compound & case & method & Cu-N distance (reacting bond in the first reactant) [Å] & Cu-N Mayer bond order (reacting bond in the first reactant) & Hirshfeld charge on the Cu in the first reactant [e] & H-N distance (reacting bond in the second reactant) [Å] & H-N Mayer bond order (reacting bond in the second reactant) \\
\hline
gas-phase protolysis Cu(iPr-amd) + HN(CH3)2 → Cu(N(CH3)2) + HiPr-amd & HiPr-amd: N,N'-diisopropylacetamidine, iPr-amd: N,N'-diisopropylacetamidinate & ωB97X-D3(BJ) & 2.02 & 0.97 & 0.36 & 1.01 & 0.98 \\